Calculated properties

PBEsol (partly with r2SCAN force constants) + T-matrix and Boltzmann transport run on 3C-carborundum, S incorporated on the C sublattice (SC), charge state +1, 1 unpaired electron, free-carrier scattering neglected, defect concentration 1 × 10²⁰ cm⁻³ (remark: the same calculation in r2SCAN missed its lab check on dopants that give free carriers; the defect's scattering is probably a little low; leaves out scattering by the defect's spin or reorientation; may not be converged in the phonon mesh) finished: kL (T = 300 K, boundary scattering length 20 nm) = 29.9 W/(m K), kL (T = 300 K, boundary scattering length 100 nm) = 68.8 W/(m K), kL (T = 300 K, boundary scattering length 1000 nm) = 138 W/(m K)